r2SCAN+rVV10 predicts that a slab of hexagonal wurtzite Ga0.67Sc0.33N(0001) in contact on both sides with the (0001) surface of short-circuited hafnium electrodes (8 cation planes across the film, ordered cation sublattice with zigzag chains of the minority species, film's in-plane lattice imposed on hcp Hf, no domain walls) (remark: not checked against measurements) has a minimum principal strain of the electrode matched to the film (tensile positive) of 3.8 % and a maximum principal strain of the electrode matched to the film (tensile positive) of 3.8 %.